First-principles data

According to DFT-PBEsol, Fe substituting for In (site 1 of 2) in InBP2 (P3m1) (1 in 8) (remark: doubtful: the cell isn't fully relaxed) has a DOS within ~0.4 eV of EF of 0.257 states/eV per atom. At the DFT-HSE06 level, Al substituting for Pt (next to 3 Pt and 3 Te) in mitrofanovite Pt3Te4 (R-3m) (1 in 12) shows a DOS within ~0.4 eV of EF of 0.287 states/eV per atom. According to DFT-r2SCAN, a neutral indium-on-palladium antisite defect (next to 6 Au, 2 In and 4 Pd) in InAu5Pd6 (#71) (36 atoms per supercell) has a DOS within ~0.4 eV of EF of 0.313 states/eV per atom. At the r2SCAN-L level, Cd substituting for Al (next to 5 Al, 8 Cu and 1 Zr) in ZrCu7Al5 (Cm) (1 in 10) shows a DOS within ~0.4 eV of EF of 0.310 states/eV per atom.